Calculated properties

We ran EAM (force field) on Ta$_2$W (1 1 0) in P4/mmm (6.9 Å film) and found that its specific surface energy is 2.1 J m-2.